Simulation summary

Within HSE06 hybrid DFT, NbCu7 [Fm-3m] (remark: doubtful) is found to have a G_VRH of 40.90 GPa, a Hill Young's modulus EH of 110.5 GPa, a C11 of 150.5 GPa, a C12 of 109.3 GPa, a C44 of 64.48 GPa and a Poisson's ratio (Voigt–Reuss–Hill average) of 0.350.

Mg2GeSiP4 [No. 82] was studied in PET-OMat-S (machine-learned potential), where its G_VRH equals 32.75 GPa, its Hill Young's modulus EH equals 84.44 GPa, its C11 equals 106.7 GPa, its C12 equals 47.77 GPa, its C13 equals 54.44 GPa and its C33 equals 78.69 GPa.

Within PET-OMat-S (machine-learned potential), Tl2PdS2 [Cmc21] is found to have a G_VRH of 5.00 GPa, a Hill Young's modulus EH of 14.17 GPa, a Poisson's ratio (Voigt–Reuss–Hill average) of 0.416, a longitudinal wave speed cL in a polycrystal of 2.154 km/s, a transverse wave speed cT in a polycrystalline solid of 0.819 km/s and a Debye temperature derived from elastic moduli of 93.61 K.

Within DFT (PBEsol), Mo5Pt4Mn [No. 123] is found to have a G_VRH of 149.0 GPa, a Hill Young's modulus EH of 383.0 GPa, a C11 of 576.6 GPa, a C12 of 101.3 GPa, a C13 of 213.9 GPa and a C33 of 459.5 GPa.

GaSc3N3As [No. 156] (fixed GaIn3N3As cell) was studied in r2SCAN meta-GGA, where its G_VRH equals 17.71 GPa, its Hill Young's modulus EH equals 49.92 GPa, its C11 equals 140.5 GPa, its C12 equals 64.88 GPa, its C13 equals 65.28 GPa and its C33 equals 157.1 GPa.

Cd7S5Se2 [No. 12] was studied in MACE-MPA-0 (machine-learned potential), where its G_VRH equals 29.19 GPa, its Hill Young's modulus EH equals 76.11 GPa, its Poisson's ratio (Voigt–Reuss–Hill average) equals 0.304, its longitudinal wave speed cL in a polycrystal equals 4.141 km/s, its transverse wave speed cT in a polycrystalline solid equals 2.198 km/s and its Debye temperature derived from elastic moduli equals 262.2 K.

Within PET-MAD-S 1.6 (machine-learned potential), MgTi3C [Pm-3m] is found to have a G_VRH of 90.66 GPa, a Hill Young's modulus EH of 228.3 GPa, a C11 of 287.2 GPa, a C12 of 93.29 GPa, a C44 of 86.68 GPa and a Poisson's ratio (Voigt–Reuss–Hill average) of 0.259.

ZrNiAl-type GdPdAl was studied in MACE-MPA-0 (machine-learned potential), where its G_VRH equals 33.33 GPa, its Hill Young's modulus EH equals 87.82 GPa, its C11 equals 114.0 GPa, its C12 equals 47.60 GPa, its C13 equals 73.04 GPa and its C33 equals 112.4 GPa.

Rb3CrH6 [No. 225] was studied in N12, where its G_VRH equals 11.84 GPa, its Hill Young's modulus EH equals 30.05 GPa, its C11 equals 47.53 GPa, its C12 equals 8.70 GPa, its C44 equals 8.41 GPa and its largest on-site spin moment equals 2.798 μ_B.

Within MACE-MPA-0 (machine-learned potential), Hf5Zn [No. 123] is found to have a G_VRH of 40.53 GPa, a Hill Young's modulus EH of 108.6 GPa, a C11 of 168.7 GPa, a C12 of 67.74 GPa, a C13 of 103.4 GPa and a C33 of 131.7 GPa.

BaCaCu4O6 [No. 25] was studied in MACE-MPA-0 (machine-learned potential), where its G_VRH equals 31.64 GPa, its Hill Young's modulus EH equals 82.33 GPa, its Poisson's ratio (Voigt–Reuss–Hill average) equals 0.301, its longitudinal wave speed cL in a polycrystal equals 4.652 km/s, its transverse wave speed cT in a polycrystalline solid equals 2.481 km/s and its Debye temperature derived from elastic moduli equals 340.7 K.

TiSn3S6Se2 [No. 5] was studied in PET-OMat-S (machine-learned potential), where its G_VRH equals 23.09 GPa, its Hill Young's modulus EH equals 57.33 GPa, its Poisson's ratio (Voigt–Reuss–Hill average) equals 0.242, its longitudinal wave speed cL in a polycrystal equals 3.973 km/s, its transverse wave speed cT in a polycrystalline solid equals 2.319 km/s and its Debye temperature derived from elastic moduli equals 264.3 K.

Cd6S2SeTe3 [P3m1] was studied in Stillinger-Weber (force field), where its G_VRH equals 25.57 GPa, its Hill Young's modulus EH equals 65.21 GPa, its C11 equals 81.33 GPa, its C12 equals 31.79 GPa, its C13 equals 29.50 GPa and its C33 equals 91.65 GPa.

YV4Cu3O12 [Im-3] was studied in PET-OMat-S (machine-learned potential), where its G_VRH equals 89.29 GPa, its Hill Young's modulus EH equals 233.8 GPa, its C11 equals 343.9 GPa, its C12 equals 134.5 GPa, its C44 equals 80.26 GPa and its Poisson's ratio (Voigt–Reuss–Hill average) equals 0.309.

Within r2SCAN meta-GGA, BAl2Sb2As [P3m1] is found to have a G_VRH of 27.73 GPa, a Hill Young's modulus EH of 72.53 GPa, a C11 of 87.13 GPa, a C12 of 49.09 GPa, a C13 of 34.28 GPa and a C33 of 170.0 GPa.

BaAgZn2 [No. 166] was studied in PET-OMat-S (machine-learned potential), where its G_VRH equals 11.61 GPa, its Hill Young's modulus EH equals 31.50 GPa, its C11 equals 75.48 GPa, its C12 equals 41.72 GPa, its C13 equals 11.87 GPa and its C33 equals 59.02 GPa.